Q: What does r2SCAN give for VIr₂Pt in Ama2?
A: The optical dielectric constant (real part, 633 nm) is 15 and the imaginary permittivity ε″ at 633 nm is 52.

Task: estimate the r2SCAN result for SrRh₆Se₈ in R-3.
Answer: optical dielectric constant (real part, 633 nm) 4.7 and imaginary permittivity ε″ at 633 nm 18

Task: estimate the r²SCAN+rVV10 result for La₄GeBiSe₂ in P2/m.
Answer: optical dielectric constant (real part, 633 nm) 6.6 and imaginary permittivity ε″ at 633 nm 6.9

Task: estimate the r2SCAN result for PdIn3Sn in C2/m.
Answer: optical dielectric constant (real part, 633 nm) -21 and imaginary permittivity ε″ at 633 nm 25

Q: What does r2SCAN give for YCu₄ in I4/mmm?
A: The optical dielectric constant (real part, 633 nm) is -9.3 and the imaginary permittivity ε″ at 633 nm is 8.3.

Q: What does r2SCAN give for ScHfPtCu in F-43m?
A: The optical dielectric constant (real part, 633 nm) is -3.9 and the imaginary permittivity ε″ at 633 nm is 6.8.

Q: What does r2SCAN give for LaPt₂As₂ in I4/mmm?
A: The optical dielectric constant (real part, 633 nm) is -2.3 and the imaginary permittivity ε″ at 633 nm is 12.

Q: What does r2SCAN give for Sc₂Pt₃Sn in P-3m1?
A: The optical dielectric constant (real part, 633 nm) is -5.7 and the imaginary permittivity ε″ at 633 nm is 11.